Calculated properties

With r2SCAN ΔSCF on r2SCAN+rVV10 geometries, we obtain for a surface Al atom (bonded to 3 N, and to C of the adsorbate; 1.6 Å below the adsorbate-free surface's top heavy atom) beside reacted ZnEt2 (split into C2H5Zn (on F) and C2H5 (on Al)) on AlN(0001) with 3/4 ML of F (1 ML = one per top-layer Al atom) (adsorbed at an areal density of 1.00/nm²) (remark: its lab check passed, but had no case like this; the slab has an unscreened polarization field; other products may be lower) a ΔBE_final(Al 2p3/2) vs. substrate peak of 0.10 eV.